DFT results

compound; space group; method; remark; result
Ti4CuZnC2; P-6m2; r2SCAN meta-GGA; -; "per-atom electron population of the occupied Ti(3d) states 2.9; band center ε_3d − EF of occupied Ti states -2.18 eV; per-atom electron population of the occupied Cu(3d) states 9.7; band center ε_3d − EF of occupied Cu states -3.10 eV; per-atom electron population of the occupied Zn(3d) states 9.9; band center ε_3d − EF of occupied Zn states -6.83 eV"
Sc2RhAl8; P4/mmm; r2SCAN meta-GGA; -; "reflectance at a wavelength of 450 nm 59 %; reflectance at a wavelength of 550 nm 56 %; reflectance at a wavelength of 633 nm 55 %; reflectance at a wavelength of 650 nm 54 %"
Na3Sr7Pt2; Cmmm; r2SCAN meta-GGA; -; "minimum strontium–platinum bond distance d_min 2.94 Å; nearest-neighbour Na–Na distance 4.05 Å; minimum sodium–strontium bond distance d_min 4.14 Å"
UPu2S6; Immm; r2SCAN meta-GGA; -; density of states at the Fermi energy 0.36 per eV per atom
Sr3Al4Sn2; P-62m; r2SCAN meta-GGA; metallic, and in good metals electrons carry most of the heat; "Pugh ratio (K/G) 1.81; vl 4.32 km s⁻¹; S-wave velocity VS 2.44 km s⁻¹; average acoustic velocity 2.71 km s⁻¹; T_Debye 271 K; lower limit of lattice thermal conductivity 0.57 W/mK"
Tl2CeOs3O12; R-3m; HSE06 hybrid DFT; -; "highest Os on-site moment magnitude within atom-centered spheres 0.95 μB; highest O on-site moment magnitude within atom-centered spheres 0.16 μB"
KCO; I4/mmm; r2SCAN shifted to the HSE06 gap; -; "n∞ 1.69; clamped-ion dielectric permittivity ε(∞) 2.86; n(589 nm) 1.72; long-wavelength birefringence 0.394; birefringence at 589 nm 0.422; Vd 31"
MgGaAlO4; Imma; HSE06 hybrid DFT; -; "computed Eg^dir 5.30 eV; computed band gap including spin-orbit coupling 5.29 eV"
Cu3Ga2(SeO3)6; P21/c; r2SCAN meta-GGA; -; elastic stiffness constant C46 -1.3 GPa
Pd2SnBi; Pmmn; r2SCAN meta-GGA; -; DOS at EF with SOC 0.50 per eV per atom
Hf2SeS2; Immm; r2SCAN meta-GGA; -; "elastic stiffness constant C44 37.7 GPa; elastic stiffness constant C55 77.1 GPa; elastic stiffness constant C66 40.5 GPa"
ordered YIn0.8Ga0.2; P4/mmm; r2SCAN meta-GGA; -; "L* 82; CIELAB a* 1; colour coordinate b* -2; CIE 1976 a,b chroma 2"